Crystal	Space group	Case	Method	Remark	Result
Y2Zr2O7	Fd-3m	-1.6% biaxial strain in the (001) plane	r2SCAN meta-GGA	-	energy relative to the unstrained cell 7.588 meV/atom; mean in-plane stress, positive in tension -5.926 GPa
BaCaRu2O6	Imm2, no. 44	-	AM05	-	formation energy -1.86 eV/atom
PtNiSi2	P2_1, no. 4	biaxially strained by +2% in the (001) plane	DFT (PBE)	-	volume 14.0 Å³/atom
HfNbCN	R3m, no. 160	in the unit cell of HfWCN	r²SCAN+rVV10	-	density of states within about 0.2 eV of the Fermi level 0.309 states/eV per atom; mean Fermi velocity 7.056 10⁵ m/s
Ga3ScAl2N6	P31m, no. 157	-	DFT (PBEsol)	-	formation energy -1.08 eV/atom
MnVFeO4	C2/c	-	r2SCAN meta-GGA	-	magnetic moment 0.29 μB/atom
ZrTaGe2	Pmm2, no. 25	P = 2.5 GPa	DFT (PBE)	-	volume 18.1 Å³/atom
ordered BiBr1.5I1.5	-	2D slab	DFT (PBE)	doubtful	ionization potential 6.76 eV